## ordered SnSe<sub>1.25</sub>S<sub>0.75</sub> in No. 8
PET-MAD-S 1.6 (machine-learned potential) results
isotropic shear modulus μ (Hill approximation): 24.50 GPa
VRH Young's modulus: 61.45 GPa
Poisson's ratio (Voigt–Reuss–Hill average): 0.254
polycrystalline longitudinal elastic wave velocity v<sub>l</sub>: 3.782 km s⁻¹
aggregate shear-wave velocity V<sub>S</sub>: 2.171 km s⁻¹
Debye temperature derived from elastic moduli: 243.2 K

## rubidium aluminate (RbAlO<sub>2</sub>) in No. 227, constrained to the CsAlO<sub>2</sub> lattice
DFT-LDA results
isotropic shear modulus μ (Hill approximation): 40.21 GPa
VRH Young's modulus: 105.1 GPa
elastic stiffness constant C<sub>11</sub>: 110.8 GPa
elastic stiffness constant C<sub>12</sub>: 80.79 GPa
elastic stiffness constant C<sub>44</sub>: 75.80 GPa